First-principles data

[r2SCAN+U shifted to the HSE06 gap] CsCrF₆ (R3̄m): refractive index at 589 nm (across c) = 1.66, refractive index at 589 nm (along c) = 1.68
[r2SCAN+rVV10 shifted to the HSE06 gap] C6H10O5 (P21): refractive index at 589 nm (along b) = 1.56, refractive index at 589 nm (at 12° from c) = 1.57, refractive index at 589 nm (at 14° from a) = 1.64
[r2SCAN+U shifted to the HSE06 gap] CoB₂S₄O₁₆ (P2₁/c): refractive index at 589 nm (at 56° from c) = 1.60, refractive index at 589 nm (along b) = 1.61, refractive index at 589 nm (at 27° from a) = 1.63
[r2SCAN+rVV10 shifted to the HSE06 gap] C₁₄H₁₆N₂ (P2₁/c): refractive index at 589 nm (along b) = 1.68, refractive index at 589 nm (at 37° from a) = 1.83, refractive index at 589 nm (at 37° from c) = 2.08
[r2SCAN+rVV10 shifted to the HSE06 gap] K₂BeSnS₄ (I4̄): refractive index at 589 nm (across c) = 2.31, refractive index at 589 nm (along c) = 2.17
[r2SCAN+U shifted to the HSE06 gap] CoFe2(AsO4)2(OH)2·4H2O (P21/c): refractive index at 589 nm (at 40° from a) = 1.80, refractive index at 589 nm (along b) = 1.81, refractive index at 589 nm (at 36° from c) = 1.82
[r2SCAN+rVV10 shifted to the HSE06 gap] KCeSe₂ (R3̄m): refractive index at 589 nm (across c) = 2.18, refractive index at 589 nm (along c) = 2.05
[r2SCAN+rVV10 shifted to the HSE06 gap] Ag₂MgBr₄ (I4̄2m): refractive index at 589 nm (across c) = 1.90, refractive index at 589 nm (along c) = 1.91
[r2SCAN+rVV10 shifted to the HSE06 gap] TiP₂Se₆ (R3): refractive index at 589 nm (across c) = 4.22, refractive index at 589 nm (along c) = 3.53
[r2SCAN+U shifted to the HSE06 gap] RbCrReO6 (C2): refractive index at 589 nm (at 13° from c) = 2.01, refractive index at 589 nm (along b) = 2.45, refractive index at 589 nm (at 15° from a) = 2.45
[r2SCAN shifted to the HSE06 gap] AgScS2 (R3m): refractive index at 589 nm (across c) = 2.92, refractive index at 589 nm (along c) = 2.91
[r2SCAN shifted to the HSE06 gap] PZO (P2₁/c): refractive index at 589 nm (nearly perpendicular to the ab plane) = 2.28, refractive index at 589 nm (along b) = 2.38, refractive index at 589 nm (at 5° from a) = 2.39 [lab value: PbZrO3 (Pbam): refractive index = 2.2 (at 589 nm, greatest principal value)]
[r2SCAN shifted to the HSE06 gap] CaMn₂As₂ (P3̄m1): refractive index at 589 nm (across c) = 3.55, refractive index at 589 nm (along c) = 3.69
[r2SCAN shifted to the HSE06 gap] RbPaGeO₅ (C2/c): refractive index at 589 nm (at 14° from a) = 1.79, refractive index at 589 nm (along b) = 1.82, refractive index at 589 nm (at 11° from c) = 1.85
[r2SCAN+rVV10 shifted to the HSE06 gap] C10H20N2NiS4 (P21/c): refractive index at 589 nm (at 37° from c) = 1.70, refractive index at 589 nm (along b) = 1.89, refractive index at 589 nm (at 43° from a) = 1.93
[r2SCAN shifted to the HSE06 gap] K₃Pa₂UN₆ (C2/m): refractive index at 589 nm (perpendicular to the ab plane) = 2.10, refractive index at 589 nm (along a) = 2.49, refractive index at 589 nm (along b) = 2.49
[r2SCAN+rVV10 shifted to the HSE06 gap] AsOF (Cc): refractive index at 589 nm (at 7° from a) = 1.74, refractive index at 589 nm (along b) = 1.74, refractive index at 589 nm (nearly perpendicular to the ab plane) = 1.85
[r2SCAN shifted to the HSE06 gap + spin-orbit coupling] Cs₂H₂Po (C2/c): refractive index at 589 nm (at 25° from c) = 2.18, refractive index at 589 nm (along b) = 2.23, refractive index at 589 nm (at 46° from a) = 2.23
[r2SCAN shifted to the HSE06 gap] Rb₂UO₂F₄ (C2/m): refractive index at 589 nm (at 36° from c) = 1.52, refractive index at 589 nm (along b) = 1.55, refractive index at 589 nm (at 38° from a) = 1.69
[r2SCAN+rVV10 shifted to the HSE06 gap] Rb₃CeSm₃Se₈ (R3̄m): refractive index at 589 nm (across c) = 2.64, refractive index at 589 nm (along c) = 2.26
[r2SCAN shifted to the HSE06 gap + spin-orbit coupling] Ba₃BiSb (P2₁/c): refractive index at 589 nm (at 25° from c) = 3.11, refractive index at 589 nm (at 35° from a) = 3.20, refractive index at 589 nm (along b) = 3.16
[r2SCAN+rVV10 shifted to the HSE06 gap] Ba₂GeAsN (P2₁/m): refractive index at 589 nm (at 5° from c) = 2.97, refractive index at 589 nm (along b) = 3.47, refractive index at 589 nm (nearly perpendicular to the bc plane) = 3.70
[r2SCAN+U shifted to the HSE06 gap] ZnVO3 (P-1): refractive index at 589 nm (at 31° from c) = 1.90, refractive index at 589 nm (at 32° from a) = 1.96, refractive index at 589 nm (at 46° from b) = 2.12
[r2SCAN+U shifted to the HSE06 gap] Ti₃V₂W(PO₄)₆ (R3): refractive index at 589 nm (across c) = 1.82, refractive index at 589 nm (along c) = 1.10